Calculated properties

[DFT-r2SCAN] Hg2ZnTe3 (100) (I-4m2), film 11.2 angstroms in thickness: ionization potential = 5.1 eV
[r2SCAN+rVV10] Pt3In7 (Im-3m), point defect Mn_Pt, 1/12 substitution (remark: doubtful): net spin moment of the cell = 3.435 μB
[DFT (LDA)] Mg3Y3AgZn2 (10-10) (P-62m), film 12.9 angstroms in thickness: density of states within about 0.2 eV of the Fermi level = 1.089 states/eV per atom
[DFT-PBEsol] ScB4 (P4/mbm): density of states within about 0.4 eV of the Fermi level = 0.134 states/eV per atom
[DFT-PBEsol] Ga4AlAs5 (Imm2): energy of formation = -0.3 eV per atom
[DFT-PBEsol] Ni5Si (010) (Pmmn), film 10.9 angstroms in thickness: density of states within about 0.2 eV of the Fermi level = 1.279 states/eV per atom, spin polarisation near the Fermi level = -36.16 %, largest spin moment on one atom = 0.289 μB
[DFT-r2SCAN] Cd2Zn3Se2Te3 (010) (Cm), film 6.4 angstroms in thickness: electron affinity = 3.6 eV
[DFT-HSE06] rock-salt ScS (Fm-3m), Gd substituting for Sc, 1 in 16: density of states within about 0.4 eV of the Fermi level = 0.440 states/eV per atom, spin polarisation near the Fermi level = -0.66 %, net spin moment of the cell = 6.911 μB, largest spin moment on one atom = 7.075 μB
[WC] LiYS2 (110) (I4_1/amd), film 9.5 angstroms in thickness: electron affinity = 2.9 eV
[MACE-MPA-0 (machine-learned potential)] MgSn2 (C2/m) (remark: doubtful: it relaxed to a cell whose proportions differ from the given one's by over 8%): energy of formation = 0.0 eV per atom
[DFT-r2SCAN] Y2Ir3Rh (R-3m), point defect Ru_Rh, 1/4 substitution: density of states within about 0.4 eV of the Fermi level = 0.751 states/eV per atom
[DFT-r2SCAN] TaW4 (100) (I4/m), film 17.8 angstroms in thickness: density of states within about 0.2 eV of the Fermi level = 0.556 states/eV per atom